## lutetium indium fluoride LuInF4 [No. 15]
r²SCAN results
mean atomic volume: 18 Å3/atom

## intermetallic ZrTaGa4Al6 [No. 121]
mBEEF results
remark: doubtful: the cell isn't fully relaxed
mean atomic volume: 17 Å3/atom

## MgHf2C [R-3m]
HSEsol results
mean atomic volume: 18 Å3/atom

## intermetallic CoAuSn [No. 139]
r²SCAN results
mean atomic volume: 17 Å3/atom